Computed values

At the GGA-PBE level, rock-salt InN (Fm-3m) shows an isotropic shear modulus μ (Hill approximation) of 95.98 GPa, a Young's modulus (Voigt–Reuss–Hill average) of 240.3 GPa, a ΔE relative to the WZ phase of 221.2 meV/atom, a Poisson's ratio (Voigt–Reuss–Hill average) of 0.252, a polycrystalline longitudinal sound velocity of 5.920 km s⁻¹ and a polycrystalline transverse sound velocity of 3.409 km s⁻¹.

According to PET-OMat-S (machine-learned potential), SnPbTe₂ (#123) has an isotropic shear modulus μ (Hill approximation) of 19.25 GPa, a Young's modulus (Voigt–Reuss–Hill average) of 49.39 GPa, an elastic tensor component C11 of 62.63 GPa, an elastic tensor component C12 of 42.70 GPa, an elastic tensor component C13 of 7.98 GPa and an elastic tensor component C33 of 98.56 GPa.